Calculated properties

tetragonal MnInAs (P4/nmm) by r²SCAN => density 5.71 g/cm³, cohesive energy 3.05 eV/atom
monoclinic CrNiP2 (P21/m) by r²SCAN => density 5.87 g/cm³, cohesive energy 4.19 eV/atom, states at Fermi level 0.424 per eV per atom
tetragonal Mn2Fe5Cu (P4/mmm) by r²SCAN => density 7.55 g/cm³, cohesive energy 4.17 eV/atom, states at Fermi level 0.653 per eV per atom
tetragonal BaXeF8 (I-4) by r²SCAN => density 3.93 g/cm³, energy above competing phases 18 meV/atom, cohesive energy 2.62 eV/atom
cubic lead hexafluorozirconate (Fm-3m) by GGA-PBE => density 3.73 g/cm³, cohesive energy 5.27 eV/atom; vs experiment: PbZrF6 (Cmme): density = 5.9 g/cm³
monoclinic zirconium oxide (C2/m) by r²SCAN => density 4.59 g/cm³, energy above competing phases 91 meV/atom, cohesive energy 7.44 eV/atom; vs experiment: ZrO2 (phase not stated): density = 6.1 g/cm³ (ceramic, hot isostatically pressed), cohesive energy = 7.7 eV per atom (heat of atomization, solid oxide)
monoclinic Sr2(HSO4)2(SO4) (C2/c) by r2SCAN+rVV10 => density 3.24 g/cm³, energy above competing phases 22 meV/atom, cohesive energy 4.74 eV/atom
LaGaGe (I41md) by r²SCAN => density 6.65 g/cm³, cohesive energy 4.40 eV/atom, states at Fermi level 0.31 per eV per atom
monoclinic Mn3CrS3Cl3 (C2/m) by GGA-PBE => density 3.27 g/cm³, energy above competing phases 57 meV/atom, cohesive energy 3.75 eV/atom
tetragonal Ta11W3Pt2S2 (P4mm) by r2SCAN+rVV10 => density 16.38 g/cm³, cohesive energy 7.94 eV/atom, states at Fermi level 0.557 per eV per atom
monoclinic Ni5Zr3Te6 (Cm) by r2SCAN+rVV10 => density 7.12 g/cm³, energy above competing phases -21 meV/atom, cohesive energy 4.81 eV/atom, states at Fermi level 0.05 per eV per atom
Ca2Al2Se5 (P21) by r2SCAN+rVV10 => density 3.58 g/cm³, energy above competing phases 77 meV/atom, cohesive energy 4.36 eV/atom
PbTiB2O6 (Pmn21) by GGA-PBE => density 4.82 g/cm³, energy above competing phases 54 meV/atom, cohesive energy 6.27 eV/atom
YCo2B2 (I4/mmm) by r²SCAN => density 6.45 g/cm³, cohesive energy 5.72 eV/atom, states at Fermi level 0.298 per eV per atom
tetragonal Li2Mn2O3 (I-4m2) by r²SCAN => density 3.83 g/cm³, energy above competing phases 56 meV/atom, cohesive energy 4.49 eV/atom
tetragonal CsWNF4 (P4cc) by r²SCAN => density 4.99 g/cm³, cohesive energy 4.92 eV/atom